Simulation summary

Task: estimate the HSE06 result for Cu₂Fe₂Ni₂Pd (No. 2) (remark: doubtful: it includes the strain energy of another functional's geometry).
Answer: mixing energy relative to PdCu₄Ni₂ and PdFe₄Ni₂ in the P1̄ structure -51.16 meV atom⁻¹